{"formula": "tetragonal NiCoO2", "sg": "P4/mmm, tetragonal", "xc": "PBEsol", "remark": "not the ground state; doubtful", "DOS near E_F (about ±0.2 eV) [states/eV per atom]": 1.542}
{"formula": "hexagonal Al3InC3", "sg": "P-6m2, hexagonal", "case": "-1% strain applied along the [0001] axis", "xc": "PW91", "DOS near E_F (about ±0.2 eV) [states/eV per atom]": 0.235}
{"formula": "tetragonal NbTiN2", "sg": "P4/mmm, tetragonal", "case": "(001) biaxial strain, ε_∥ = +1.5%, ε_⊥ = 0", "xc": "PBE", "DOS near E_F (about ±0.2 eV) [states/eV per atom]": 0.492, "average Fermi velocity [10⁵ m/s]": 7.492, "elastic strain energy [meV per atom]": 9.113, "mean biaxial stress (tension positive) [GPa]": 10.19}
{"formula": "orthorhombic HfSiCSn", "sg": "Pmm2, orthorhombic", "xc": "rev-vdW-DF2", "DOS near E_F (about ±0.2 eV) [states/eV per atom]": 0.688}
{"formula": "tetragonal Ni2FeMn", "sg": "P4/mmm, tetragonal", "case": "under biaxial strain of -1% in the (001) plane", "xc": "PBEsol", "V/N [Å^3/atom]": 10.7}
{"formula": "Ga2AlN3", "sg": "I-4m2", "xc": "PBE", "c33 [GPa]": 258.9, "c44 [GPa]": 154.7}
{"formula": "Ba2SnTiO6", "sg": "Fm-3m", "case": "+2% biaxial strain in the (001) plane, other dimensions held", "xc": "PBE", "mean distance to the closest neighbouring atom [Å]": 2.209, "shortest Ti nearest-neighbour distance [Å]": 1.992, "maximum first-shell Ti–neighbour separation r_max [Å]": 2.037}
{"formula": "C", "case": "two-dimensional crystal, uniaxial strain ε_yy = +0.5%, y in-plane and ⊥ shortest lattice vector", "xc": "PW91", "wavenumber of the lowest-lying optical phonon at the Brillouin zone centre (negative if imaginary) [1/cm]": 814.6}
{"formula": "orthorhombic Ga5Pb3", "sg": "C222, orthorhombic", "xc": "r²SCAN", "V/N [Å^3/atom]": 24.0}
{"formula": "rock-salt AgBr", "sg": "Fm-3m", "case": "+1% biaxial strain in the (111) plane, other dimensions held", "xc": "AM05", "effective mass of electrons [m_e]": 0.20, "experiment": "unstrained AgBr (Fm-3m): electron mass = 0.29 m_e"}
{"formula": "hexagonal Ru3LaSi2", "sg": "P6/mmm, hexagonal", "case": "under biaxial strain of -0.8% in the (0001) plane", "xc": "LAK", "calculated band gap [eV]": 0.00, "experiment": "unstrained Ru3LaSi2 (phase not stated): band gap = 0 eV (a metal, no gap)"}
{"formula": "CoCrO3", "sg": "R32", "xc": "PBE", "remark": "doubtful", "m_h* (harmonic average over directions) [m_e]": 7.001}
{"formula": "monoclinic NbTa2N3", "sg": "Cm, monoclinic", "xc": "rev-vdW-DF2", "DOS near E_F (about ±0.2 eV) [states/eV per atom]": 0.054}
{"formula": "ordered Hf0.5Zr0.5S2", "case": "two-dimensional crystal, uniaxial Δa/a_0 = +1.2%, with a the shortest lattice vector", "xc": "PBE", "elastic strain energy [meV per atom]": 1.262, "in-plane uniaxial stress (+ tensile, − compressive) [N/m]": 0.872}
{"formula": "ZrSnSe2Te2", "case": "two-dimensional crystal", "xc": "LDA", "remark": "doubtful", "work function [eV]": 5.49}
{"formula": "monoclinic TaCo2Li3O6", "sg": "C2/m, monoclinic", "xc": "mBJ", "highest spin moment of any atom [Bohr magnetons]": 2.658}